First-principles data

| formula | symmetry | system | method | γ_surf [J m⁻²] |
|---|---|---|---|---|
| Mn1 Si2 Zr1 | No. 71 | (110) surface plane | r²SCAN | 1.87 |
| Se3 Y2 | No. 70 | (010) surface plane | r²SCAN | 0.49 |
| As6 Mg4 Rh7 | No. 229 | (111) surface plane | r²SCAN | 1.15 |
| Ca3 Ge1 N3 | No. 148 | (3-2-12) surface plane | r²SCAN | 0.86 |